First-principles data

Q: What does r2SCAN meta-GGA give for a Nb atom occupying a Be lattice site in bromellite (beryllium monoxide) (remark: may be far off, from a poor partition)?
A: The Bader charge of the Nb atom (defect charge +3) is 2.79 e, the Bader charge of the Nb atom (defect charge +2) is 2.40 e, the Bader charge of the Nb atom (defect charge +1) is 1.94 e, the Bader charge of the Nb atom (defect charge -1) is 0.86 e, the Bader charge of the Nb atom (defect charge -2) is 0.23 e and the Bader charge of the Nb atom (defect charge -3) is -0.49 e.

Task: estimate the r²SCAN+rVV10 result for a Nb atom occupying an Al lattice site in ordered AlSb₀.₇₅As₀.₂₅ in P-43m (alloy with an ordered atomic arrangement).
Answer: Bader charge of the Nb atom (defect charge +1) 1.16 e and Bader charge of the Nb atom (defect charge 0) 1.05 e

Task: estimate the HSE06 hybrid DFT result for Nb substituting for W next to F substituting for S in free-standing single-layer 2H-WS₂ (remark: such sites, shapes and spins missed their lab check).
Answer: Bader charge of the Nb atom (charge -1) 1.75 e, distance from the F atom to its nearest neighbour, W (charge -1) 2.11 Å and Bader charge of the F atom (charge -1) -0.76 e